[HSE] monoclinic InGaZnO₄ (P2/m), F-F pair (Fᵢ–F_O), Ga and Zn ordered in rows, charge +2, spin 1, on the O site with 2 Ga and 2 Zn at a mean 1.99 Å, about C1 symmetry, nucleus: Zn with 5 O at 1.96 to 2.13 Å, 5.05 Å from the atom with the most spin (remark: the defect's images may have set the spin's place): quadrupole coupling eQVzz/h of ⁶⁷Zn = -12.1 MHz, field-gradient asymmetry η = 0.18, net spin on the atom (in its Voronoi cell) = 0.000 electrons, net s spin on the atom (in its PAW sphere) = -0.007 electrons, net p spin on the atom (in its PAW sphere) = -0.007 electrons, net d spin on the atom (in its PAW sphere) = 0.013 electrons
[DD-PBE0 on HSE06 geometries] zincite (ZnO), vacancy-F pair (VZn–FO), charge +1, spin 1, about Cs symmetry, nucleus: Zn with 4 O at 1.94 to 2.01 Å, 2.01 Å from the atom with the most spin, mean of 2 alike, the higher in isotropic coupling's size of 2 such: quadrupole coupling eQVzz/h of ⁶⁷Zn = 17.1 MHz, net spin on the atom (in its Voronoi cell) = 0.006 electrons